InGa2Al3P6 (space group P3m1)
functional: PET-OMat-S (machine-learned potential)
Hill-averaged shear modulus GH: 43.18 GPa
E_VRH: 108.6 GPa
C11: 135.3 GPa
C12: 49.11 GPa
C13: 35.47 GPa
C33: 159.5 GPa

LaNi2Ga2 intermetallic (space group I4/mmm, No. 139)
functional: r2SCAN+rVV10
calculated energy gap: 0.00 eV

hafnium zirconium nitride (HfZr2N) (space group Immm, No. 71)
functional: PET-MAD-S 1.6 (machine-learned potential)
incompressibility: 109 GPa

ZrS2 (zirconium disulfide) (space group P63mc, No. 186), -3% biaxial strain in the (0001) plane
functional: rev-vdW-DF2
volume: 21.8 Å3/atom

Be2Cd2STe3 (space group P3m1, No. 156)
functional: PET-MAD-S 1.6 (machine-learned potential)
remark: without LO-TO splitting
highest-frequency Γ mode without LO–TO splitting: 509 cm⁻¹

HgCdC4N4S4 (space group I-4)
functional: DFT-HSE06
remark: doubtful: it includes the strain energy of another functional's geometry
enthalpy of formation: 0.17 eV atom⁻¹

LaGa3 intermetallic (space group Pmmn, No. 59)
functional: DFT-HSE06
enthalpy of formation: -0.60 eV atom⁻¹

scandium silver telluride (ScAgTe2) (space group R3m, No. 160)
functional: DFT-PBEsol
remark: doubtful: the gap is so narrow that the bands may be crossed or inverted
calculated energy gap: 0.09 eV